Computed values

HfTiZr4Sn4 (P4/m) was studied in DFT (PBEsol), where its formation energy equals -0.5 eV per atom.
Within DFT (PBEsol), SnGe₄Se₃Te₂ (I4mm) ((110) in-plane biaxial strain of +2%) (remark: doubtful: the gap is so narrow that the bands may be inverted) is found to have an effective mass of electrons of 0.14 m_0.
MoAgCl₆ (R3̄) (+2% axial strain along [11̄00] at fixed cross-section) was studied in PET-OMat-S (machine-learned potential), where its E_strain equals 0.545 meV per atom and its uniaxial stress (tension positive) equals 0.325 GPa.
Mn3Co4Ge (P4/mmm) was studied in r2SCAN meta-GGA, where its magnetic moment equals 1.7 Bohr magnetons per atom.